Calculated properties

Nb on W's site in free-standing monolayer WSe2 (2H) under 2% biaxial tension by DFT-HSE06 (remark: such sites, shapes and spins missed their lab check) -> dNN(Nb–Se), q = -1 2.58 Å, atomic charge of Nb by Bader partitioning, total charge -1 1.51 e